First-principles data

r2SCAN+rVV10//rev-vdW-DF2 gives CFCOH* → CFCO* + H* on Ru(0001) (remark: not checked against measurements) a ΔEr (each adsorbed species calculated separately) of -0.36 eV. binary-encounter-Bethe (BEB) theory on Hartree-Fock orbitals with an ωB97M-V threshold gives gaseous SnF4(AsH3) (name: (arsine)tetrafluorotin) (remark: not checked against measurements) a total EI cross section (12 eV) of 0.0255 Å², a total EI cross section (15 eV) of 0.315 Å², a total EI cross section (20 eV) of 1.82 Å², a total EI cross section (30 eV) of 5.34 Å², a total EI cross section (50 eV) of 8.81 Å² and a total EI cross section (70 eV) of 10.1 Å². r2SCAN+rVV10 on rescaled r2SCAN geometries gives the P interstitial (P(i)) in Al3Sc [Pm-3m, #221] (under 1 bar of P2, if no compound forms) (remark: not checked against measurements) a log10 of the equilibrium concentration of dissolved P in atoms per host atom at 100 °C of -15.1, a log10 of the equilibrium concentration of dissolved P in atoms per host atom at 400 °C of -10.3 and a log10 of the equilibrium concentration of dissolved P in atoms per host atom at 800 °C of -8.0. r2SCAN-D4/SMD//B3LYP-D4 predicts that neutral Si–O bond hydrolysis in Si(OH)3–OSi(OH)3 (SiO2 cluster model) in water (1 further explicit water, in pure water, associative path) (remark: this method missed its lab check; the change with temperature is unreliable) has a log10(k_Eyring/s⁻¹) per bond at 80 °C in pure water of -2.9 and a log10(k_Eyring/s⁻¹) per bond at 160 °C in pure water of -1.7. RPBE//rev-vdW-DF2 gives the reaction HMe-amd* → Me-amd* + H* on Al-terminated θ-CuAl2(001) (HMe-amd: N,N'-dimethylacetamidine, Me-amd: N,N'-dimethylacetamidinate) (remark: not checked against measurements) a ΔEr (each adsorbed species calculated separately) of -0.50 eV. PBEsol ΔSCF on r2SCAN+rVV10 geometries predicts that a surface Al atom (bonded to 6 Ni and 3 Al, and to Cl and Mo of the adsorbate; 0.1 Å above the adsorbate-free surface's top heavy atom) beside reacted MoOCl4 (split into Cl3MoO (on Al and Ni) and Cl (on Al and Ni)) on NiAl(110) (clean surface) (coverage 1.08 per nm²) (remark: its lab check passed, but had no case like this; its calibration, in a metal, may not carry over; other products may be lower) has an Al 2p3/2 binding energy (referenced to the Fermi level, calibrated to one measured line) of 72.94 eV. PBEsol predicts that adsorbed atomic O on the (111) surface of Pt [Fm-3m] (unreconstructed, with the B step (close-packed, with a triangular microfacet), on the vicinal (332) surface with terraces 12.8 Å wide, one O per 8.3 Å of step, with O at the step, bonded to 2 Pt of the step's edge) (remark: not checked against measurements) has a relative energy ΔE with respect to the most favorable terrace site of -0.12 eV. r²SCAN predicts that the Σ57 (445)[1-10] symmetric tilt grain boundary in fcc Cu (remark: a lower structure may exist) has a minimum Cu–Cu separation of 2.36 Å.